Calculations on ordered Ga0.5Al0.5N in R3m, rhombohedral ((0001)-plane biaxial strain: +1.2%) with GGA-PBEsol yield a volume of 11.2 Å³ per atom.

Calculations on Al3Ga2ZnMg3 in P-62m, hexagonal with r2SCAN+SOC yield an energy of formation of -0.12 eV per atom.

Calculations on Nb2CSb in P63/mmc, hexagonal (lattice fixed to that of Hf2CSb) with HSE yield a density of states within about 0.2 eV of the Fermi level of 0.560 states/eV per atom.

With HISS+SOC, we obtain for CaSr5As4P2 in Amm2, orthorhombic a calculated band gap of 0.94 eV.

Calculations on Pt3Ir5 in P4/mmm, tetragonal (at 2.5 GPa) with r²SCAN yield a volume of 14.5 Å³ per atom.

With PET-MAD-S 1.6+D3(BJ) (machine-learned potential), we obtain for ZrAg2Cl6 in R-3, rhombohedral ((0001)-plane biaxial strain: -2%) a volume of 23.9 Å³ per atom.

With PET-OMat-S (machine-learned potential), we obtain for TaSi3Ge4 in Pm, monoclinic a lowest optical phonon at the zone centre (negative if imaginary) of 30.83 cm⁻¹.

With GGA-PBEsol, we obtain for CSi5 in Imm2, orthorhombic a volume of 16.2 Å³ per atom.

Calculations on CaSb2S3O in Cm, monoclinic with WC (remark: doubtful: it includes the strain energy of another functional's geometry) yield an energy of formation of -1.00 eV per atom.

With MS0, we obtain for LiH2PO3S in Cm a volume of 12.1 Å³ per atom.

Calculations on Al6Pt4RhIr in I4/mmm, tetragonal with revTPSS yield a calculated band gap of 0.00 eV.

With r2SCAN0, we obtain for ZrTe2S6 in C2/m, monoclinic a calculated smallest direct gap of 2.179 eV.

Calculations on AgAu2CuCs4 in Pmm2, orthorhombic with MACE-MPA-0 (machine-learned potential) yield a bulk modulus of 12 GPa.

With GGA-PBEsol, we obtain for AlNaSe2 in R-3m, rhombohedral an elastic constant C13 of 22.93 GPa, an elastic constant C33 of 83.16 GPa, an elastic constant C44 of 26.69 GPa, a Poisson's ratio (Hill average) of 0.233, a longitudinal speed of sound in a polycrystal of 4.800 km/s and a transverse speed of sound in a polycrystal of 2.831 km/s.

Calculations on Sc3Bi2S in Immm with GGA-PBEsol yield a bulk modulus of 74 GPa.

Calculations on Au3Pt2 in R-3m, rhombohedral with GGA-PBEsol yield a volume of 16.1 Å³ per atom.

With PET-OMAD-S (machine-learned potential), we obtain for ZnPd3 in Pm-3m, cubic (remark: without LO-TO splitting) a top optical phonon of 227 cm⁻¹.

With SevenNet-l3i5 (machine-learned potential), we obtain for Ga3Al2N4As in R3m (remark: doubtful: it relaxed to a cell whose proportions differ from the given one's by over 8%) a lowest optical phonon at the zone centre (negative if imaginary) of 49.21 cm⁻¹.

With GGA-PBEsol, we obtain for Mn7Co in Fm-3m, cubic (lattice fixed to that of CoNi7) (remark: without LO-TO splitting) a top optical phonon of 294 cm⁻¹.

With PET-MAD-S 1.6 (machine-learned potential), we obtain for Ga2InP3 in Cmc21, orthorhombic a mean lattice thermal conductivity at 300 K of 45.96 W/(m K) and a mean lattice thermal conductivity at 300 K with a single isotope of each element of 47.28 W/(m K).

Calculations on CaBaAsBr in R-3m, rhombohedral with PET-OMat-S (machine-learned potential) yield a lowest optical phonon at the zone centre (negative if imaginary) of 37.22 cm⁻¹, a mean lattice thermal conductivity at 300 K of 0.689 W/(m K), a lattice thermal conductivity across the c axis at 300 K of 0.816 W/(m K), a lattice thermal conductivity along the c axis at 300 K of 0.435 W/(m K) and a mean lattice thermal conductivity at 300 K with a single isotope of each element of 0.691 W/(m K).

With SevenNet-0+D3(BJ) (machine-learned potential), we obtain for ordered GaSe0.75S0.25 in P63mc, hexagonal ((0001)-plane biaxial strain: +2.4%) a volume of 24.9 Å³ per atom.

Calculations on CaMg3C8 in Immm with r²SCAN yield a mean electron mass of 0.46 electron masses.

With r2SCAN+D3(BJ)-ATM, we obtain for NbSrNO2 in P4mm, tetragonal (+4.5% [100]/[001] shear strain) an energy relative to the unstrained cell of 6.507 meV/atom and a shear stress of 3.357 GPa.

With HSE, we obtain for ordered CuBTe1.5S0.5 in C2, monoclinic a volume of 19.6 Å³ per atom.

Calculations on ordered Sc0.5Al0.5N in Cmmm, orthorhombic with HISS yield a calculated band gap of 4.41 eV.

With HSE, we obtain for MgMnPd4Au2N2 in I4/mmm (remark: not the ground state) a volume of 13.9 Å³ per atom.

Calculations on Nb5CN4 in P-6m2 with vdW-DF-cx yield a volume of 10.9 Å³ per atom.

With r2SCAN+D3(BJ), we obtain for ordered Rb2Te0.5Se0.5S2 in Cm, monoclinic a calculated band gap of 1.40 eV.

With vdW-DF2, we obtain for BiSbS2Te in P2/m, monoclinic an energy of formation of -0.26 eV per atom.

With r²SCAN, we obtain for Ga3AlAs2Sb2 in Pmm2 a volume of 25.8 Å³ per atom.

Calculations on ordered Sn0.4Ge0.6 in R3m, rhombohedral with GGA-PBEsol yield a bulk modulus of 54 GPa.